Computed values

- Li$_2$Ta$_2$SeS$_3$ [P3m1, no. 156]: GGA-PBEsol lowest optical phonon frequency at Γ (imaginary shown as negative) 45.20 cm-1, orientationally averaged electronic relative permittivity ε$_r$,∞ 11.82, mean long-wavelength refractive index 3.438
- anti-ThCr2Si2-type Er2BiO2 [I4/mmm]: PBEsol+SOC net magnetization 1.07 μ_B/atom
- LaInSe$_2$ [P2$_1$/m, no. 11]: HSE12 calculated E$_g$ (direct) 2.015 eV
- Sc$_3$InAl$_2$N$_6$ [Pmmm, no. 47]: GGA-PBEsol ΔH$_f$ -1.35 eV atom⁻¹